Calculated properties

OH-terminated amorphous SiO2 (4.1 OH nm⁻²), band of the antisymmetric C-H stretch of CH2 bonded to C and Si (mixed with the antisymmetric C-H stretch of CH2 bonded to two C; one mode per cell) at the reacting site after the step O-H* + O-Si(nPr)Cl2* → (O)2Si(nPr)Cl* + HCl (earlier: Si(nPr)Cl3 binds at O-H and loses Cl as HCl), supercell cross-section 1.5 nm² by rev-vdW-DF2 (remark: not checked against measurements; one small patch, and a learned potential made the glass; the product may have lower forms) -> per-cell infrared absorption intensity for light polarized normal to the surface 0.2 km/mol